Within r²SCAN, the (001) surface of Mn3GeC in I4/mcm (ending in MnGe over Mn2C) is found to have a work function of 4.40 eV.
Ti8CN7(311) surface in Fm-3m (terminated by N (out of CN3) over half a layer of Ti, 3 N (out of 4 N) and 4 Ti) was studied in r²SCAN, where its work function equals 3.77 eV.
Within r²SCAN, CaMnSn(101) surface in P4/nmm (terminated by Sn over Mn) is found to have a work function of 4.33 eV.
Within r²SCAN, YPt2Ge2(001) surface in P4/nmm (terminated by Ge over 2 Pt) is found to have a work function of 4.46 eV.
The (100) surface of Ta8CN7 in Fm-3m (ending in Ta4CN3 over Ta4N4) was studied in r²SCAN, where its work function equals 3.12 eV.
Within r²SCAN, Ca2Ir2In(101) surface in Immm (terminated by Ca over 2 Ir) is found to have a work function of 2.52 eV.
Within r²SCAN, V7Al45(001) surface in C2/m (terminated by VAl6 over Al) is found to have a work function of 4.47 eV.
Within r²SCAN, the (101) surface of V5SiB2 in I4/mcm (ending in V over Si) is found to have a work function of 3.78 eV.
Within r²SCAN, Y4Ni3Cu(011) surface in Pmm2 (terminated by Ni over Cu) is found to have a work function of 3.69 eV.
Within r²SCAN, NaGe3P3(011) surface in Pmc21 (terminated by Na over P) is found to have a work function of 4.17 eV.
Co3Ga(111) surface in Fm-3m (terminated by half a layer of Ga over Co) was studied in r²SCAN, where its work function equals 4.65 eV.
ZrFe4P2(100) surface in P42/mnm (terminated by P over Fe) was studied in r²SCAN, where its work function equals 4.45 eV.
The (100) surface of GdMg3 in Fm-3m (ending in GdMg over 2 Mg) was studied in r²SCAN, where its work function equals 3.24 eV.
ErRh2Si2(101) surface in I4/mmm (terminated by Rh over Si) was studied in r²SCAN, where its work function equals 4.80 eV.
Within r²SCAN, YNi2B2(11-1) surface in C2/c (terminated by Y over Ni) is found to have a work function of 2.71 eV.
Ta7Nb2(0001) surface in P-3m1 (terminated by Nb over Ta) was studied in r²SCAN, where its work function equals 3.72 eV.
Co2Ga2Sn(10-10) surface in P-3m1 (terminated by CoGa over CoGa) was studied in r²SCAN, where its work function equals 4.43 eV.
DyCu4Ag(111) surface in F-43m (terminated by 3 Cu over Ag) was studied in r²SCAN, where its work function equals 4.23 eV.
Within r²SCAN, A15 Nb3In(110) surface (terminated by half a layer of Nb over Nb and Nb) is found to have a work function of 3.74 eV.
La3Ru4Sn13(100) surface in Pm-3n (terminated by half a layer of Sn over La2Sn5) was studied in r²SCAN, where its work function equals 3.94 eV.
Within r²SCAN, Ni2In-type MnPtGa(10-11) surface (terminated by Mn over Ga) is found to have a work function of 4.16 eV.
Pt2RhSb(001) surface in P4/mmm (terminated by half a layer of RhSb over 2 Pt) was studied in r²SCAN, where its work function equals 4.20 eV.
Within r²SCAN, Sr3Nb4O12(211) surface in Im-3 (terminated by 2 O (out of 3 O) over SrNb2O (out of SrNb2O2) and 3 O) is found to have a work function of 3.79 eV.
Mn2FeB2(100) surface in P4/mbm (terminated by B over Mn) was studied in r²SCAN, where its work function equals 4.72 eV.
Within r²SCAN, RuNbO4(101) surface in I41md (terminated by Ru over O) is found to have a work function of 4.22 eV.
The (10-11) surface of Y5Sb3 in P63/mcm (ending in Sb over Y) was studied in r²SCAN+rVV10, where its work function equals 3.30 eV.
Within r²SCAN, τ-boride Ni20AlB14(110) surface (terminated by half a layer of B over Ni6AlB6) is found to have a work function of 4.91 eV.
Within r²SCAN, TmMgGa(0001) surface in P-62m (terminated by Mg3Ga2 over Tm3Ga) is found to have a work function of 3.74 eV.
Within r²SCAN, MgZr3N(110) surface in Pm-3m (terminated by MgZrN over 2 Zr) is found to have a work function of 3.02 eV.
Within r²SCAN, Sr4ZnIn3(100) surface in P4/mmm (terminated by 4 Sr over ZnIn3) is found to have a work function of 2.51 eV.
The (101) surface of Sc5O7 in C2/m (ending in O over O and O) was studied in r²SCAN, where its work function equals 2.69 eV.
Within r²SCAN, the (21-34) surface of Bi6VO12 in R-3 (ending in 4 O over O) is found to have a work function of 5.20 eV.